{"compound": "CoAuCu2Sn4", "space_group": "P3m1", "system": "In substituting for Sn (next to 3 Co and 3 Cu), 6.25% In", "method": "DFT-PBE", "density of states within about 0.4 eV of the Fermi energy [states/eV per atom]": 0.509}